DFT results

- tetragonal AlFe2S2 (space group #139): GGA-PBEsol formation energy -0.29 eV per atom
- triclinic MgSr2BaTe4 (space group #2): r²SCAN formation energy -1.73 eV per atom
- tetragonal PbCa2O4 (space group #139): RPA@r²SCAN formation energy -2.09 eV per atom
- LaOH (space group R-3m): GGA-PBEsol formation energy -2.28 eV per atom
- hexagonal Ga2NiHf6 (space group #189): HSE (remark: doubtful: it includes the strain energy of another functional's geometry) formation energy -0.42 eV per atom
- monoclinic Sn3Hg3Se4Te2 (space group #12): HSE (remark: doubtful: it includes the strain energy of another functional's geometry) formation energy -0.20 eV per atom
- trigonal PtHf3S8 (space group #164): DFT-LDA (remark: doubtful: it includes the strain energy of another functional's geometry) formation energy -1.40 eV per atom
- orthorhombic Ag4Au5Pd (space group #65): WC formation energy -0.07 eV per atom
- tetragonal Ag3SiTe4 (space group #121): r²SCAN (remark: doubtful: it includes the strain energy of another functional's geometry) formation energy -0.09 eV per atom
- orthorhombic Co6Ge5Al (space group #65): GGA-PBEsol formation energy -0.20 eV per atom
- Ti2HfC (space group P63/mmc): PET-OMat-S (machine-learned potential) formation energy -0.46 eV per atom
- monoclinic Ca4SbBr5 (space group #12): SevenNet-l3i5 (machine-learned potential) formation energy -1.85 eV per atom
- tetragonal Rh2MnTi (space group #123): RPA@PBEsol (remark: not the ground state; doubtful: it includes the strain energy of another functional's geometry) formation energy -0.62 eV per atom
- hexagonal PdUGe (space group #189): HSE (remark: doubtful: it includes the strain energy of another functional's geometry) formation energy -0.77 eV per atom
- Ba2BiPO6 (space group Fm-3m): GGA-PBEsol formation energy -2.28 eV per atom
- monoclinic Sn2CdPbSeS3 (space group #8): GGA-PBEsol formation energy -0.48 eV per atom
- tetragonal Ni6MnCr (space group #123): DFT-LDA (remark: doubtful: it includes the strain energy of another functional's geometry) formation energy -0.02 eV per atom
- tetragonal GaCu8 (space group #139): SevenNet-0 (machine-learned potential) formation energy -0.04 eV per atom
- rhombohedral Te7O6F30 (space group #148): r²SCAN (remark: doubtful: it includes the strain energy of another functional's geometry) formation energy -1.95 eV per atom
- tetragonal Co4EuP3 (space group #123): HSE (remark: doubtful: it includes the strain energy of another functional's geometry) formation energy -0.51 eV per atom
- monoclinic Zr2TiHfO2 (space group #8): MACE-MPA-0 (machine-learned potential) formation energy -1.79 eV per atom
- rhombohedral V2PtGe4 (space group #166): r²SCAN+rVV10 formation energy -0.16 eV per atom
- orthorhombic Ta2PdO6 (space group #65): LAK (remark: doubtful: it includes the strain energy of another functional's geometry) formation energy -2.48 eV per atom
- hexagonal Nb6HfP4 (space group #187): DFT-LDA (remark: doubtful: it includes the strain energy of another functional's geometry) formation energy -0.88 eV per atom